According to PBE0-D3(BJ)/SMD//B3LYP-D4, the aqueous oxidation of the Si-H bond of Si(BH3⁻)(SiH3)(OH)-H (a cluster model of silicon with boron) by peracetic acid (3 extra explicit waters, c(etchant) = 1 mol/L, oxidation in one step) (remark: this method missed its lab check; B3LYP-D4 and ωB97M-V disagree, so the saddle may be misplaced) has a ΔG‡ at 25 °C (maximum rise in G from the reactants or any prior minimum) of 80.7 kJ mol⁻¹ and a log10 of the per-bond transition state theory rate in s⁻¹ at 25 °C in 1 M etchant of -1.4.